{"formula": "In2 K1 Na9 O8(010) surface", "sg": "Pnma", "case": "alternative slab cut", "xc": "DFT (r2SCAN)", "remark": "may be polar", "surface energy [J/m²]": 0.99}
{"formula": "iridium ditelluride", "sg": "P2/m", "case": "wavelength: 1550, thickness: 10", "xc": "DFT (r2SCAN)", "yellowness b*": 1, "chroma C*": 2, "share of sunlight that a flat surface absorbs [%]": 50, "transmittance of daylight through a film 10 nm thick [%]": 22, "width of the hyperbolic range of photon energy [eV]": 0.00, "contrast of the reflectance between polarisations at 1550 nm [points]": 28}
{"formula": "Cd2 F7 Ga1", "sg": "Pnma", "case": "start: r²SCAN, carriers: electrons", "xc": "G0W0@r2SCAN", "electron mass by G0W0, in the lightest direction [mₑ]": 0.42, "electron mass by G0W0, in the heaviest direction [mₑ]": 0.43, "assured density-of-states mass of the electrons by G0W0 [mₑ]": 0.42, "complexity factor of the electrons by G0W0": 1, "assured complexity factor of the electrons by G0W0": 1}
{"formula": "diamond cubic silicon", "xc": "a model fitted to full electron-phonon transport (PBEsol, on bands fitted to HSE06's, with spin-orbit coupling)", "best power factor with holes, as a mean over directions, by a model fitted to full matrix elements [μW/(cm K²)]": 56}